First-principles data

PET-OMat-S (machine-learned potential) gives Zr8LiPdAg2 in I4/mmm a G_VRH of 35.25 GPa, a VRH-averaged elastic modulus E of 93.41 GPa, a maximum zone-centre vibrational frequency of the computational cell of 379.4 cm⁻¹, an excess enthalpy over a mechanical mixture of P4/mmm Zr4PdAg and P4/mmm Zr4LiAg of -8.846 meV per atom, a Poisson's ratio (Hill) of 0.325 and a longitudinal sound velocity vl (polycrystalline) of 4.408 km s⁻¹.

PET-MAD-S 1.6 (machine-learned potential) predicts that CaPd2Sn in R-3m has a G_VRH of 29.19 GPa, a VRH-averaged elastic modulus E of 74.96 GPa, a single-crystal elastic constant C11 of 151.0 GPa, a single-crystal elastic constant C12 of 65.49 GPa, a single-crystal elastic constant C13 of 29.46 GPa and a single-crystal elastic constant C33 of 54.52 GPa.

r²SCAN gives FeCo2Sn4 in I4/mmm (remark: doubtful) a G_VRH of 20.56 GPa, a VRH-averaged elastic modulus E of 57.56 GPa, a single-crystal elastic constant C11 of 159.1 GPa, a single-crystal elastic constant C12 of 59.01 GPa, a single-crystal elastic constant C13 of 65.54 GPa and a single-crystal elastic constant C33 of 163.9 GPa.

SevenNet-l3i5 (machine-learned potential) gives IrZn2Ge in P63/mmc a G_VRH of 21.73 GPa, a VRH-averaged elastic modulus E of 61.43 GPa, a single-crystal elastic constant C11 of 155.4 GPa, a single-crystal elastic constant C12 of 125.0 GPa, a single-crystal elastic constant C13 of 82.10 GPa and a single-crystal elastic constant C33 of 181.0 GPa.

PET-OMAD-S (machine-learned potential) predicts that Ti2CuB2 in Cmmm has a G_VRH of 122.7 GPa, a VRH-averaged elastic modulus E of 298.9 GPa, a Poisson's ratio (Hill) of 0.218, a longitudinal sound velocity vl (polycrystalline) of 7.742 km s⁻¹, a transverse wave speed cT in a polycrystalline solid of 4.649 km s⁻¹ and a θD from elastic constants of 697.3 K.

MACE-MPA-0 (machine-learned potential) gives LaY3Rh4 in Cm a G_VRH of 26.32 GPa, a VRH-averaged elastic modulus E of 71.80 GPa, a maximum zone-centre vibrational frequency of the computational cell of 157.8 cm⁻¹, an excess enthalpy over a mechanical mixture of Cmcm LaRh and Cmcm YRh of 5.411 meV per atom, a Poisson's ratio (Hill) of 0.364 and a longitudinal sound velocity vl (polycrystalline) of 4.018 km s⁻¹.

PET-OMat-S (machine-learned potential) gives La4Ga3Si5 in Cm a G_VRH of 44.04 GPa, a VRH-averaged elastic modulus E of 109.0 GPa, a Poisson's ratio (Hill) of 0.237, a longitudinal sound velocity vl (polycrystalline) of 4.776 km s⁻¹, a transverse wave speed cT in a polycrystalline solid of 2.803 km s⁻¹ and a θD from elastic constants of 328.4 K.

PBEsol predicts that In2Al2P3Bi in Amm2 has a G_VRH of 29.51 GPa, a VRH-averaged elastic modulus E of 76.43 GPa, a Poisson's ratio (Hill) of 0.295, a longitudinal sound velocity vl (polycrystalline) of 4.605 km s⁻¹, a transverse wave speed cT in a polycrystalline solid of 2.482 km s⁻¹ and a θD from elastic constants of 280.7 K.

PBEsol gives RbZn2AlS4 in I-42m a G_VRH of 14.15 GPa, a VRH-averaged elastic modulus E of 38.74 GPa, a single-crystal elastic constant C11 of 88.92 GPa, a single-crystal elastic constant C12 of 64.95 GPa and a single-crystal elastic constant C13 of 44.95 GPa.

MACE-MPA-0 (machine-learned potential) gives LaZnGa3 in I-4m2 a G_VRH of 34.57 GPa, a VRH-averaged elastic modulus E of 88.74 GPa, a single-crystal elastic constant C11 of 115.4 GPa, a single-crystal elastic constant C12 of 31.02 GPa, a single-crystal elastic constant C13 of 54.17 GPa and a single-crystal elastic constant C33 of 107.7 GPa.

PET-OMat-S (machine-learned potential) predicts that Na2TlBiIBr5 in P1 has a G_VRH of 4.70 GPa, a VRH-averaged elastic modulus E of 12.66 GPa, a maximum zone-centre vibrational frequency of the computational cell of 147.4 cm⁻¹, an excess enthalpy over a mechanical mixture of R3 Na2TlBiI6 and R3 Na2TlBiBr6 of 5.425 meV per atom, a Poisson's ratio (Hill) of 0.347 and a longitudinal sound velocity vl (polycrystalline) of 2.130 km s⁻¹.

PET-OMAD-S (machine-learned potential) gives MgSc2Al in Fm-3m a G_VRH of 37.67 GPa, a VRH-averaged elastic modulus E of 93.72 GPa, a single-crystal elastic constant C11 of 79.78 GPa, a single-crystal elastic constant C12 of 51.58 GPa, a single-crystal elastic constant C44 of 70.92 GPa and a Poisson's ratio (Hill) of 0.244.